Simulation summary

- GaAl3PAs3 (space group P3m1), Sb substitutional on P, 1 in 4: HSE energy of substitution 1.14 eV
- Ca4Zn2N2BiSb (space group I4/mmm): GGA-PBEsol density ρ 5.437 g/cm³, mean NN distance 2.437 angstrom, a 7.021 angstrom, c-axis lattice parameter 8.051 angstrom, Sb–neighbour distance averaged over the 12 closest atoms 3.301 angstrom, Bi–neighbour distance averaged over the 12 closest atoms 3.301 angstrom
- RuNiGeSi (space group P21): SevenNet-0 (machine-learned potential) formation enthalpy -0.46 eV atom⁻¹
- WIr2In (space group P4/mmm): GGA-PBEsol (remark: without LO-TO splitting) highest-frequency Γ mode without LO–TO splitting 204 cm⁻¹
- HfPdCuSi2(100) surface (space group I-4m2), 7.5 Å film: LDA DOS within ~0.2 eV of EF 0.417 states/eV per atom
- La4Pt3Ag (space group Pmm2), Au substitutional on Ag, 1 in 4: GGA-PBEsol energy of substitution -1.13 eV
- MgCdZn2Te4 (space group Amm2), Al substitutional on Zn, 1 in 8: r²SCAN (remark: doubtful) energy of substitution 1.29 eV
- Ni2CuSb, (110) film, about 10 Å thick: GGA-PBEsol a 4.173 angstrom, lattice parameter b 5.901 angstrom, mean NN distance 2.484 angstrom, thickness between the outermost atoms 8.881 angstrom
- Rb4MnBr6 (space group R-3c): HSE calculated max. energy gap near EF 4.483 eV, calculated HOMO-LUMO gap 4.483 eV, maximum local spin moment 4.578 μ_B
- CuAl7 (space group Cm): r²SCAN a 5.554 angstrom, lattice parameter b 18.26 angstrom, c-axis lattice parameter 2.804 angstrom
- CoNi2 (space group P-3m1): EAM (force field) compression modulus 179 GPa
- BaGa (space group I4/mmm), Sn substituting for Ga, 6.25% Sn: r²SCAN (remark: doubtful: the cells may differ in a second way, such as a distortion that only some of them made, so their differences needn't come from the stated change) DOS within ~0.4 eV of EF 0.600 states/eV per atom
- Sc2AsSe (space group P63/mmc), W substituting for Sc, 1 in 16: r²SCAN DOS within ~0.4 eV of EF 0.386 states/eV per atom
- MgPbF6 (space group R-3), (11-20) surface, 10.6 Å film: r²SCAN E_vac − E_VBM 9.67 eV
- Zr10Ga2CdIn3 (space group Fmm2): r²SCAN density ρ 7.233 g/cm³, mean NN distance 2.865 angstrom, a 5.452 angstrom, lattice parameter b 15.98 angstrom, c-axis lattice parameter 15.90 angstrom, Cd–neighbour distance averaged over the 10 closest atoms 3.078 angstrom
- Nb2MoReS8 (space group Imm2), Cl substituting for S (site 3 of 4), 1 in 16: HSE06+D3(BJ) (remark: doubtful: the cell isn't fully relaxed) DOS within ~0.4 eV of EF 0.259 states/eV per atom
- Sc2Ag3Ga2 (space group C2/m), Hg substitutional on Ga, 1 in 8: r²SCAN energy of substitution 0.85 eV
- TaPd3(10-11) surface (space group P63/mmc), 13.2 Å film: r2SCAN+SOC DOS within ~0.2 eV of EF 0.476 states/eV per atom
- U2Pt2In(100) surface (space group P4/mbm), 11.5 Å film: GGA-PBEsol (remark: not the ground state) DOS within ~0.2 eV of EF 2.573 states/eV per atom, spin polarisation in the vicinity of the Fermi level 70.14 %, maximum local spin moment 2.328 μ_B
- SrCo2Ga9 (space group P6/mmm): GGA-PBEsol (remark: doubtful) DOS within ~0.4 eV of EF 0.245 states/eV per atom
- KNaTa2O6 (space group Amm2), W substitutional on Ta, 1 in 6: TASK calculated max. energy gap near EF 2.617 eV, calculated HOMO-LUMO gap 0.000 eV
- zircon-type ScAsO4, neutral As vacancy, 36-atom cell: WC total magnetization of the cell 1 μ_B, maximum local spin moment 0.436 μ_B
- SrBe2PAs (space group I4mm): r²SCAN calculated max. energy gap near EF 0.928 eV, calculated HOMO-LUMO gap 0.928 eV
- K2Pb2AsSb (space group P3m1), neutral antisite Sb on the Pb sublattice (next to 3 Sb), 24-atom cell, from the pure elements: BEEF-vdW (remark: doubtful: it includes the strain energy of another functional's geometry) E_f 0.22 eV